First-principles data

1. interstitial H in amorphous InGaZnO4 (cooled at 270 K/ps), mean over 3 sites with 1 Ga around the site: hybrid DFT (HSE06) (remark: a learned potential made the glass; not checked against measurements; in r2SCAN it would probably ionise first at some sites) lowest E_m for one H jump from metal to metal, charge -1 0.69 eV